DFT-PBEsol gives the (11-20) surface of Hf₂PtNiSn₂ (space group R3m) (4.4 Å thick film) an E_vac − E_CBM of 3.96 eV.
r²SCAN+rVV10 predicts that the (001) surface of rock-salt AgCl (space group Fm-3m) (16.3 Å thick film) (remark: doubtful: it includes the strain energy of another functional's geometry) has a γ_surf of 0.38 J/m².
DFT-PBEsol gives hafnium on the lanthanum site in LaN₃O₆ (space group R3m) (substituted fraction x = 1/5) a max. atomic spin moment ms of 0.037 Bohr magnetons.
vdW-DF-C09 predicts that the (11-20) surface of Al2NP (space group P3m1) (6.9 Å film) has an E_vac − E_CBM of 3.58 eV.